First-principles data

vdW-DF2 predicts that trigonal ZrMoS3Te (P3m1, no. 156) has a formation energy of -0.89 eV per atom. HSE06 hybrid DFT gives Co3PtAl4 (R3) (remark: doubtful) a volume of 13.5 Å³ per atom. DFT (PBEsol) gives KLa2FeO6 (R-3) a formation energy of -2.37 eV per atom. vdW-DF-C09 predicts that monoclinic ScGaAl2N4 (Cm, no. 8) has an electron effective mass of 0.28 electron masses. DFT (PBEsol) predicts that tetragonal BaSr3Pd (I4mm, no. 107) has a lowest optical phonon at the zone centre (negative if imaginary) of 55.23 cm⁻¹. MACE-MPA-0 (machine-learned potential) gives tetragonal Sn3Si7 (I-4m2, no. 119) a shear modulus (Hill average) of 23.93 GPa, a Young's modulus (Hill average) of 64.70 GPa, an elastic constant C11 of 107.0 GPa, an elastic constant C12 of 46.23 GPa, an elastic constant C13 of 61.74 GPa and an elastic constant C33 of 103.5 GPa. r2SCAN meta-GGA predicts that BaPtAs (P-6m2) (remark: without LO-TO splitting) has a highest zone-center phonon of 191 cm⁻¹. r2SCAN+D3(BJ) gives GaAlTeS2 (Cmc21) a mean distance from Te to its 3 nearest neighbours of 2.636 Å.